First-principles data

optPBE-vdW predicts that palladium diselenide (P21/c, monoclinic) (-2% biaxial strain in the (010) plane) has an energy relative to the unstrained cell of 5.846 meV/atom and a mean in-plane stress, positive in tension of -2.012 GPa.